Calculated properties

Within r2SCAN+rVV10, the tetragonal BiOI (001)/rhombohedral Al2O3 (0001) interface is found to have an ideal work of separation of 0.374 J m-2, a d_min (film–substrate) of 2.89 Å and an interfacial dipole shift of -0.768 eV.

the tetragonal CoPt (001)/orthorhombic RuAs2 (101) interface was studied in r2SCAN+rVV10 (remark: this method failed a lab check: work of separation), where its ideal work of separation equals 3.39 J m-2.

the hexagonal K3As (0001)/orthorhombic Ca2Si (100) interface was studied in r2SCAN+rVV10, where its ideal work of separation equals 0.764 J m-2, its d_min (film–substrate) equals 2.99 Å and its interfacial dipole shift equals -1.17 eV.

the trigonal Te (10-10)/orthorhombic Zn2SnO4 (010) [spinel (110)] interface was studied in r2SCAN+rVV10, where its ideal work of separation equals 0.759 J m-2, its d_min (film–substrate) equals 2.18 Å and its interfacial dipole shift equals -0.0949 eV.

Within r2SCAN+rVV10, the tetragonal CoPt (001)/orthorhombic Ti6Ge5 (010) interface, coincidence cell 2 is found to have an ideal work of separation of 4.07 J m-2, a d_min (film–substrate) of 2.37 Å and a contact potential difference Φ(CoPt) − Φ(Ti6Ge5) of 0.519 eV.

Within r2SCAN+rVV10, R-3m CaCN2(01-12) on Imma Ca3GeO(121), fit 2 is found to have an ideal work of separation of 0.763 J m-2, a d_min (film–substrate) of 2.42 Å and an interfacial dipole shift of -0.294 eV.

the rhombohedral CaPtF6 (01-12)/palmierite-type Sr3V2O8 (01-12) interface, coincidence cell 2 was studied in r2SCAN+rVV10, where its ideal work of separation equals 0.829 J m-2, its d_min (film–substrate) equals 2.21 Å and its interfacial dipole shift equals 0.710 eV.

Within r2SCAN+rVV10, the cubic Si (110)/orthorhombic LaFeO3 (100) interface is found to have an ideal work of separation of 2.00 J m-2, a d_min (film–substrate) of 1.70 Å and an interfacial dipole shift of 1.30 eV.